## gaseous GeH3Cl, name: chlorogermane
ωB97M-V without VV10//ωB97X-D3(BJ) results
remark: not checked against measurements
mean static electronic polarizability: 6.94 Å³

## a-InGaZnO$_{4}$ (low density, 5.24 g/cc), In atom (bonded to 5 O; 3.30 Å from the defect) at interstitial H (charge -1; as H on metal; nearest metals In at 1.8 Å, In at 2.8 Å, Ga at 3.0 Å, Zn at 3.2 Å and In at 3.3 Å)
r2SCAN results
remark: not checked against measurements; a learned potential made the glass; usually not the lowest form at this charge; includes a lasting rearrangement of the glass; without the cell's charged background, about 0.2 eV higher per unit of positive charge; with the core hole its sign may differ
initial-state In 1s binding-energy shift (relative to its element's mean in the defect-free film): -0.15 eV
initial-state In 1s binding-energy shift (relative to the same atom without the defect): 0.06 eV

## YOsB4 (Pbam), r2SCAN structure, axes c < a < b
r2SCAN + SOC + Boltzmann transport with a constant relaxation time results
remark: the same calculation in r2SCAN missed its lab check on Hall coefficients for a constant mean free path
ordinary weak-field Hall coefficient at 295 K (negative if electron-like) (field along a): -4.97 ×10⁻¹⁰ m³/C
ordinary weak-field Hall coefficient at 295 K (negative if electron-like) (field along b): -4.48 ×10⁻¹⁰ m³/C
ordinary weak-field Hall coefficient at 295 K (negative if electron-like) (field along c): -13.4 ×10⁻¹⁰ m³/C
ordinary weak-field Hall coefficient at 295 K (negative if electron-like) (averaged over directions): -7.60 ×10⁻¹⁰ m³/C

## transition state of the gas-phase oxidative addition RhCp + H2O → RhHCp(OH), on the singlet potential energy surface
ωB97X-D3(BJ) results
O-H distance (breaking bond): 1.34 Å
O-H Mayer bond order (breaking bond): 0.37
Rh-O distance (forming bond): 2.06 Å
Rh-O Mayer bond order (forming bond): 0.49
Rh-H distance (forming bond): 1.60 Å
Rh-H Mayer bond order (forming bond): 0.60

## amorphous SiO2 with 4.1 OH per nm², reaction O-H* + Ru(EtCp)2 → O-Ru(EtCp)* + EtCpH (Ru(EtCp)2 = bis(ethylcyclopentadienyl)ruthenium) at a full inhibitor layer of 1,2,4-triazole (bound by triazole + OH* → C2H2N3* + H2O; 3.4 per nm²), less one molecule per cell,, 1.45 nm² cell, gas at 10 Pa
transition-state theory on HSE06-D3(BJ)//r2SCAN+rVV10 results
remark: not checked against measurements; one patch of a glass that a learned potential made; the slab has a lower form; with estimated vibrations
log10 of the net rate per site in s⁻¹, ignoring competing reactions (150 °C): -21.9
log10 of the net rate per site in s⁻¹, ignoring competing reactions (250 °C): -18.3
log10 of the net rate per site in s⁻¹, ignoring competing reactions (350 °C): -15.9

## HfSi2 (Cmcm), 0.2 at.% excess Hf
PBEsol + transition-state theory with r2SCAN vibrations results
remark: the same calculation in r2SCAN missed its lab check on diffusion in compounds; a lower path may exist
Arrhenius activation energy at 300 °C of the net-transport (not tracer) diffusivity of Si (along b): 1.76 eV
log10 of the net-transport (not tracer) diffusivity of Si in cm²/s at 100 °C (along b): -26.6
log10 of the net-transport (not tracer) diffusivity of Si in cm²/s at 300 °C (along b): -18.4
log10 of the net-transport (not tracer) diffusivity of Si in cm²/s at 400 °C (along b): -16.1

## subsurface Cl interstitial at the Al-terminated RuAl(100) surface, energetically most favourable site 2.15–4.3 Å into the slab, at 1.4 Cl atoms per square nanometre
rev-vdW-DF2 results
largest displacement of a host atom: 0.75 Å
strain energy of the host lattice: 3.78 eV

## reaction SiHF$_{3}$ + H$_{2}$O$_{2}$ → H$_{2}$O + SiF$_{3}$(OH) in aqueous solution, 1 mol dm⁻³ in pure water, undissociated forms, no explicit solvent
DLPNO-CCSD(T)/CBS//B3LYP-D4 plus ωB97M-V/SMD solvation results
remark: checked against only a few measurements
Gibbs energy of reaction at 25 °C: -455.8 kJ/mol

## gaseous ZrCl3(NEtMe), name: trichloro(ethylmethylamido)zirconium
ωB97M-V//ωB97X-D3(BJ) results
N 2p share of the orbital emptied by vertical ionization: 62 %
H 1s share of the orbital emptied by vertical ionization: 12 %
Zr 4d share of the orbital emptied by vertical ionization: 9 %
C 2p share of the orbital emptied by vertical ionization: 7 %
Cl 3p share of the orbital emptied by vertical ionization: 7 %
root-mean-square radius of the orbital emptied by vertical ionization: 1.7 Å

## In–Cs pair (neutral atoms, isolated), zero of energy at infinitely separated atoms, lowest electronic state obtained
scalar-relativistic CCSD(T) results
remark: not checked against measurements
interaction energy (1.6 Å apart): 32.70 eV
interaction energy (1.8 Å apart): 16.92 eV
interaction energy (2 Å apart): 8.837 eV
interaction energy (2.2 Å apart): 4.567 eV
interaction energy (2.4 Å apart): 2.247 eV
interaction energy (2.6 Å apart): 0.968 eV

## 4-layer stack of InSe in AbbA BaaB AbbA BaaB stacking, stacking written from the bottom layer up, anion sites capitalized
rev-vdW-DF2 with spin-orbit coupling results
remark: not checked against measurements
share of the conduction band minimum on layer 1 from the bottom: 23 %
share of the conduction band minimum on layer 2 from the bottom: 27 %
share of the conduction band minimum on layer 3 from the bottom: 27 %
share of the conduction band minimum on layer 4 from the bottom: 23 %

## amorphous oxide with a metal composition of In:Ga:Zn = 2:1:1, O atom (bonded to 1 In and 3 Zn at 2.04 to 2.11 Å), quenched sample no. 2, free of defects
r2SCAN with semicore states results
remark: such values missed their lab check; a learned potential made the glass
quadrupole coupling C_Q of ¹⁷O: 3.61 MHz

## osmium (Os) (P6$_{3}$/mmc), unsupported 1.1-nm-thick nanosheet with (11$\bar{2}$0) faces, made, 8-atomic-layer-thick film
r2SCAN results
remark: this method missed its lab check on elements' work functions; the relaxation wasn't fully converged; magnetic here, unlike the bulk, perhaps spuriously
work function: 4.79 eV

## bare TiSi$_{2}$ (C54) (001), reaction MoCl5 → MoCl4* + Cl* at a full inhibitor layer of pyridine (bound by pyridine → C5H4N* + H*; 3.8 per nm²), less one molecule per cell,, cell footprint 1.57 nm², gas pressure set to 10 Pa
transition-state theory on optB88-vdW//r2SCAN+rVV10 results
remark: not checked against measurements; other bonds change too; the inhibitors move aside, over an unknown barrier; the slab has a lower form; with estimated vibrations
log10 of the net rate per site in s⁻¹, ignoring competing reactions (250 °C): 4.1
log10 of the net rate per site in s⁻¹, ignoring competing reactions (400 °C): 4.1
log10 of the net rate per site in s⁻¹, ignoring competing reactions (550 °C): 4.0

## reaction Mo(CH2CHCH2)4(g) + (CH3)3CNH2(g) → Mo(s) + 14/3 CH3CHCH2(g) + CH3CN(g)
rev-vdW-DF2 results
remark: this method missed its lab check, putting depositions too far uphill
electronic reaction energy: 0.59 eV
reaction free energy with each gas at 1 bar (200 °C): -3.23 eV
reaction free energy with each gas at 1 bar (300 °C): -3.96 eV
reaction free energy with each gas at 1 bar (400 °C): -4.68 eV

## SnSe$_{2}$/CuInP$_{2}$Se$_{6}$ heterostructure (monolayer on polar monolayer), √3×√3 supercell stacked on 1×1 with a 30° rotation, lattice mismatch taken up by the polar layer, whose dipole points away from the SnSe$_{2}$ on its side without Cu
HSE06 on r2SCAN+rVV10 geometries results
remark: not checked against measurements
valence band offset (SnSe2's edge minus the polar layer's): 0.045 eV
valence band edge of SnSe2 relative to the vacuum below the polar layer: -6.122 eV
conduction band offset (SnSe2's edge minus the polar layer's): -0.128 eV
conduction band edge of SnSe2 relative to the vacuum below the polar layer: -4.615 eV